formula	symmetry	theory	ε′(633 nm)	ε$_2$ at 633 nm
rhombohedral ordered HgTe$_{0.75}$S$_{0.25}$	R3m	r²SCAN+rVV10	12	9.7
NaTlAu2Te2	P-3m1	r²SCAN+rVV10	12	5.6
trigonal TaNbCTe$_2$	P3m1	r²SCAN+rVV10	8.3	9.5
CaCu	R-3m	r²SCAN+rVV10	-11	5.5
L12 ZrIr$_3$	-	r2SCAN	2.6	22
NdRhSi3	I4mm	r2SCAN	0.26	24
orthorhombic La$_6$CuGa$_5$	Cmmm	r2SCAN	-2.8	23
monoclinic Ag$_4$Zn	C2/m	r2SCAN	-19	3.3